DFT results

## GaP, Zr atom occupying a Ga lattice site, charge -1, spin 1, about Td symmetry, nucleus: P with 4 Ga at 2.35 to 2.36 Å, 5.98 Å from the atom with the most spin, mean of 12 alike
HSE results
remark: the isotropic part lacks core polarization
smallest-magnitude principal value of the ³¹P hyperfine tensor: 6.85 MHz
intermediate-magnitude principal value of the ³¹P hyperfine tensor: 7.06 MHz
³¹P HFC A$_{zz}$ (principal value of largest magnitude): 9.07 MHz